{"compound": "(10-14) grain boundary in Ru (structure 2) with a vacancy at the tight site in a 2-fold supercell", "method": "PET-MAD (a learned potential)", "ΔE_seg per defect [eV]": -1.35, "grain boundary energy [J/m2]": 1.85, "grain-boundary free volume [Å]": 0.288}
{"compound": "Al_Si at the a-Ti0.62Si0.38/Si contact (sample 2, plane 1, site 2, neighbours: 3 Ti, 4 Si)", "method": "HSE06 with spin–orbit coupling", "segregation energy E_seg from the bulk [eV]": -1.94, "change in electron barrier height (ΔΦB,n) [eV]": 0.163}
{"compound": "a Σ19(331) grain boundary in Rh, second form, with H in hole 2 and Si for its tight atom", "method": "PET-MAD (a learned potential)", "ΔE_seg per defect [eV]": -0.364, "grain-boundary free volume [Å]": 1.19}
{"compound": "P hopping along Si²⁺-O-Si³⁺ at a Si(001)/SiO2 interface, model A (across 20: Si-O-Si 147°) with charge +1", "method": "PET-MAD (a learned potential)", "E_form vs. the atom in crystalline Si and a host of equal charge [eV]": 3.15, "diffusion barrier [eV]": 1.24}
{"compound": "atomic oxygen on an Al monolayer on Ag/Al(111) at a strain of +10.5%", "method": "PET-MAD (a learned potential)", "ΔE_ads(O, θ = 1/4 ML) [eV]": -5.21, "adsorption energy E_ads of the O added between 1/4 and 1/2 ML [eV]": -5.53, "E_ads(O) from 1/2 to 1 ML [eV]": -6.69, "perpendicular O vibrational frequency at 1/4 ML [1/cm]": 278}
{"compound": "B hopping along Pb(for Si⁰)-Ge(for Si³⁺)-O at a Si(110)/SiO2 interface, model A (entry 1: Si-Si 2.33 Å, Si-O-Si 125°)", "method": "PET-MAD (a learned potential)", "energy difference for the hop (final minus initial) [eV]": -0.619, "diffusion barrier [eV]": 2.04}
{"compound": "In-on-Si defect in atomic layer 3 (site 1, next to 4 Si atoms) of the Si/amorphous Ti0.50Si0.50 junction, sample 11", "method": "r²SCAN (our DFT code, unrelaxed, spin orbit: False)", "segregation energy E_seg from the bulk [eV]": -0.613, "change in electron barrier height (ΔΦB,n) [eV]": 0.238}
{"compound": "oxygen on a monolayer of Pt on Ir(111) at -2% strain", "method": "the mean of r²SCAN and BEEF-vdW", "ΔE_ads(O, θ = 1/4 ML) [eV]": -0.502, "adsorption energy E_ads of the O added between 1/4 and 1/2 ML [eV]": 0.213, "work function change at 1/4 ML [eV]": 0.38, "perpendicular O vibrational frequency at 1/4 ML [1/cm]": 470, "energy of interchanging the first and second layers of the O-covered surface [eV/atom]": -0.12}
{"compound": "the insertion of BF into H3Si-SiH2Cl", "method": "ωB97M-V (Psi4, def2-TZVPD)", "insertion activation energy ΔE‡ [kJ mol⁻¹]": 78.12, "energy of reaction [kJ mol⁻¹]": -142.75, "S–T splitting of the inserting fragment [kJ mol⁻¹]": 359.10}
{"compound": "selenium migrating along Si⁰-Si²⁺-O (entry 21, with 2.35 Å Si-Si bond and 142° Si-O-Si angle) at the model B interface between (001) silicon and SiO2 at a strain of -4.2%", "method": "PET-MAD (a learned potential)", "energy difference for the hop (final minus initial) [eV]": 2.34, "diffusion barrier [eV]": 2.34}
{"compound": "boron diffusing via Si⁰–Si³⁺–O at the SiO2/Si(110) interface (model A, entry 1, Si–Si bond length 2.33 Å, Si–O–Si bond angle 125°)", "method": "PET-MAD (a learned potential)", "energy difference for the hop (final minus initial) [eV]": -0.630, "diffusion barrier [eV]": 1.63}
{"compound": "Si0.5Ge0.5/amorphous Ni0.50(Si,Ge)0.50 interface (sample 1) with In in place of Si at site 2 of layer 2 (neighboring atoms: 2 Ge and 2 Si)", "method": "PET-MAD (a learned potential, unrelaxed)", "segregation energy E_seg from the bulk [eV]": -0.145}
{"compound": "Ru (10-14) GB with S at both interstitial site 1 and the small-volume substitutional site", "method": "PET-MAD (a learned potential)", "ΔE_seg per defect [eV]": -0.886, "grain boundary energy [J/m2]": 0.523, "grain-boundary free volume [Å]": 0.933}
{"compound": "(11-23) GB in Ru with F inserted in interstice 1", "method": "PET-MAD (a learned potential, grain ang: 16, relaxed ang: 11)", "ΔE_seg per defect [eV]": -1.89, "grain boundary energy [J/m2]": 0.518, "grain-boundary free volume [Å]": 0.508}
{"compound": "Ge atom moving along the interfacial Si(II)–O–Si(IV) linkage (across 26, 159° Si–O–Si angle) in Si(001)/SiO2 with interface roughness", "method": "r²SCAN (CP2K, relaxed)", "energy difference for the hop (final minus initial) [eV]": 0.0921, "diffusion barrier [eV]": 0.471}
{"compound": "(10-15) grain boundary in Ru with C in hole 2 and S for its roomy atom and S for its tight atom", "method": "r²SCAN (our DFT code, relaxing)", "ΔE_seg per defect [eV]": -1.81, "grain-boundary free volume [Å]": 1.07, "specific resistance [fΩ m²]": 0.9945}
{"compound": "formation of H3Si–Al(OH)–SiH3 from Al(OH) and H3Si–SiH3 by insertion", "method": "OrbMol (a learned potential, on PBE0 structures)", "insertion activation energy ΔE‡ [kJ mol⁻¹]": 142.47, "energy of reaction [kJ mol⁻¹]": -56.78, "S–T splitting of the inserting fragment [kJ mol⁻¹]": 97.76}
{"compound": "Si hopping along Si⁰-Si³⁺-O at a Si(001)/SiO2 interface, model A (entry 1: Si-Si 2.39 Å, Si-O-Si 118°)", "method": "hybrid DFT (HSE06)", "energy of formation relative to the atom in the silicon crystal [eV]": 3.57, "energy difference for the hop (final minus initial) [eV]": 0.827}
{"compound": "oxygen on a monolayer of Pt on Ru on Re(0001) at +4% strain", "method": "BEEF-vdW (Quantum ESPRESSO, free layers: 2, layers: 4)", "ΔE_ads(O, θ = 1/4 ML) [eV]": -0.913, "adsorption energy E_ads of the O added between 1/4 and 1/2 ML [eV]": -0.545, "E_ads(O) from 1/2 to 1 ML [eV]": 0.322, "perpendicular O vibrational frequency at 1/4 ML [1/cm]": 380}
{"compound": "Σ9(221) grain boundary in Ir with S at interstitial site 1 and Cl at the tight substitutional site", "method": "PET-MAD (a learned potential)", "ΔE_seg per defect [eV]": -2.04, "grain-boundary free volume [Å]": 2.04}
{"compound": "Ga-for-Ge substitution at plane 4, site 4 (2 Ge + 2 Si coordination) in a-Ti0.50(Si,Ge)0.50-on-Si0.5Ge0.5 contact sample 1", "method": "HSE06 with spin–orbit coupling", "segregation energy E_seg from the bulk [eV]": -0.564, "change in electron barrier height (ΔΦB,n) [eV]": 0.875}
{"compound": "Sb for Si in plane 2 (site 4, with 4 Si as neighbours) at a contact of amorphous Pt0.50Si0.50 on Si, sample 1", "method": "PET-MAD (a learned potential, unrelaxed)", "segregation energy E_seg from the bulk [eV]": -0.312}
{"compound": "formation of H3Si–AlBr–PH2 from AlBr and H3Si–PH2 by insertion", "method": "OrbMol (a learned potential, on PBE0 structures)", "binding energy of the pre-reaction complex [kJ mol⁻¹]": 19.24, "insertion activation energy ΔE‡ [kJ mol⁻¹]": 157.51, "energy of reaction [kJ mol⁻¹]": -83.34}
{"compound": "-4.5%-strained palladium (111) surface with adsorbed O atoms", "method": "the mean of r²SCAN and BEEF-vdW", "ΔE_ads(O, θ = 1/4 ML) [eV]": -1.05, "work function change at 1/4 ML [eV]": 0.57, "energy of interchanging the first and second layers of the O-covered surface [eV/atom]": 0.00}